Computed values

Task: estimate the r²SCAN result for an O vacancy near the interface of amorphous Al2O3 on β-Ga2O3(-201) (3.3 Å into the β-Ga2O3 from interface 1, at a site bonded to 3 Ga) (remark: one site in one model; a metastable level in HSE06; the same calculation in HSE06 missed its lab check).
Answer: (+2/+1) trap energy level above the β-Ga2O3 valence band (E_T − E_V) 2.27 eV and (+1/0) trap energy level above the β-Ga2O3 valence band (E_T − E_V) 1.99 eV

Q: What does TASK give for C on O's site near the interface of amorphous SiO2 on β-Ga2O3(-201) (3.2 Å into the β-Ga2O3 from interface 1) (remark: one site in one model; one charge is only metastable; includes a wider rearrangement of the stack; an unsure charge correction; the same calculation in HSE06 missed its lab check)?
A: The (+5/+4) trap energy level above the β-Ga2O3 valence band (E_T − E_V) is -0.12 eV.